First-principles data

With DFT (r2SCAN), we obtain for Pb5S4Se in #12 ((001) biaxial strain, ε = -1.5%) a longest S–X distance (X = first-shell neighbor) of 3.043 Å and an ε⊥ (normal to the (001) plane) of 1.133 %.
Calculations on InGe2BiSe5 in #156 with rev-vdW-DF2 yield a heat of formation of -0.32 eV per atom.
With PET-OMAD-S (machine-learned potential), we obtain for LiSb in #123 a Hill-averaged shear modulus GH of 14.76 GPa, an E_VRH of 39.43 GPa, a stiffness matrix element C11 of 105.4 GPa, a stiffness matrix element C12 of 11.13 GPa, a stiffness matrix element C13 of 19.44 GPa and a stiffness matrix element C33 of 58.65 GPa.
With DFT (PBE), we obtain for GeSi2N4 in #6 ((100) biaxial strain, ε = +0.75%) a hole eff. mass (directional harmonic avg.) of 1.173 m0, an energy relative to the unstrained structure of 1.587 meV/atom and a half-trace of the in-plane stress tensor (compression negative) of 3.016 GPa.
With MACE-MPA-0 (machine-learned potential), we obtain for SnSi2Ge3 in #44 ((001) biaxial strain, ε = -1.2%) an energy relative to the unstrained structure of 1.924 meV/atom and a half-trace of the in-plane stress tensor (compression negative) of -1.073 GPa.
Calculations on AlN in F-43m (+2% uniaxial strain along [001]) with CHGNet 0.3.0+D3(BJ) (machine-learned potential) yield an energy relative to the unstrained structure of 1.423 meV/atom and a tension-positive uniaxial stress of 1.960 GPa.
Calculations on ilmenite-type manganese metastannate (-2.25% biaxial strain in (0001), no Poisson relaxation) with SevenNet-l3i5 (machine-learned potential) yield an energy relative to the unstrained structure of 16.00 meV/atom and a half-trace of the in-plane stress tensor (compression negative) of -9.573 GPa.
Calculations on Sn4Se5S3 in #8 (-1% strain applied along the [100] axis) with PBE+D3(BJ) yield a calculated direct band gap of 0.427 eV.
Calculations on SrAl2PbO6 in P4/mmm (at 4 GPa) with DFT (PBEsol) yield an a-axis length of 3.752 Å, a c-axis lattice parameter of 7.443 Å, a calculated density of 7.048 g/cm³, an average nearest-neighbor distance ⟨dNN⟩ of 2.020 Å, a d_min(Pb–first shell) of 2.597 Å and a longest Pb–X distance (X = first-shell neighbor) of 2.653 Å.
Calculations on Sc2InN3 in #164 with DFT (r2SCAN) yield a volume per atom of 11.9 Å³/atom.
Calculations on anti-Ruddlesden–Popper Ca4As2O in #139 (-1% strain applied along the [001] axis) with PBE+D3 yield a hole eff. mass (directional harmonic avg.) of 0.397 m0.
With PET-MAD-S 1.6 (machine-learned potential), we obtain for CaAg4PSb in #160 a heat of formation of -0.30 eV per atom.